Q: What does PBEsol give for O3-sodium chromite [R-3m] (-1% uniaxial deformation along [1-100]) (remark: not the ground state)?
A: The ⟨ε⊥⟩ is 0.235 %.

Task: estimate the PBEsol result for CrWN2 [P-3m1] (+1% uniaxial strain along [0001]) (remark: doubtful).
Answer: ⟨ε⊥⟩ -0.253 %

Q: What does PBE give for In3Ga4As3Sb4 [R3m] (-1.5% uniaxial deformation along [0001])?
A: The ⟨ε⊥⟩ is 0.324 %.

Q: What does PBEsol give for strontium orthovanadate [R-3m] (+1.2% uniaxial deformation along [0001])?
A: The ⟨ε⊥⟩ is -0.451 %.

Q: What does PBE give for Na4LiBr5 [I4/mmm] (+0.5% uniaxial strain along [001])?
A: The ⟨ε⊥⟩ is -0.111 %.

Q: What does PBE give for CsP4F13 [I-4] (-1.5% uniaxial deformation along [001])?
A: The ⟨ε⊥⟩ is 0.569 %.

Task: estimate the rev-vdW-DF2 result for ordered MoSe0.5Te1.5 [P3m1] (+0.5% uniaxial deformation along [11-20]).
Answer: ⟨ε⊥⟩ -0.099 %

Task: estimate the PBE result for RuIrNiCu [Pmm2] (-0.5% uniaxial deformation along [100]) (remark: doubtful).
Answer: ⟨ε⊥⟩ 0.144 %

Task: estimate the PBEsol result for lanthanum silver oxysulfide [P3m1] (+3.6% uniaxial deformation along [1-100]).
Answer: ⟨ε⊥⟩ -1.563 %

Q: What does PBEsol give for ordered Ga0.75Al0.25As [P3m1] (-0.75% uniaxial deformation along [0001])?
A: The ⟨ε⊥⟩ is 0.142 %.

Q: What does LDA give for MgBe2P2 [P-3m1] (-2.4% uniaxial strain along [11-20])?
A: The ⟨ε⊥⟩ is 0.457 %.

Q: What does PBEsol give for Ba2HfTiSe6 [P-3m1] (+2% uniaxial deformation along [0001])?
A: The ⟨ε⊥⟩ is -0.275 %.